Computed values

Calculations on interstitial O near the interfaces of HfO2 on an interfacial SiO2 layer on Si(110) (depth 0.7 Å in a-SiO2 from interface 1, top Si(110) face/SiO2, binds to 2 Si in charge state 0 and to 2 Si in charge state -2) with DFT-r2SCAN (remark: one site in one model; shallow levels aren't counted; the defect moves or rebonds away from this site) yield a stable charge across the gap of Si of 0.00 e.